Calculated properties

Calculations on ZrScC2 (R-3m, no. 166) with r²SCAN yield a cell volume per atom of 13 Å³ per atom. With r²SCAN, we obtain for Pd4LaBaSi4 (P4/mmm, no. 123) a calculated VBM–CBM gap of 0.0 eV.